Calculated properties

At the r²SCAN+rVV10 level, an F atom (bonded to Hf of the surface) of reacted XeF2 (split into Xe (with no bond to the surface) and 2 × F (on Hf)) on a-HfO₂ (6.7 F/nm²) (adsorption density 0.84 nm⁻²) (remark: one small patch, and a learned potential made the glass; the surface is metastable, as it has a lower form; other products may be lower) shows a d(F–Hf_surf) of 1.93 Å and a vertical distance above the highest heavy atom of the adsorbate-free surface of -1.5 Å.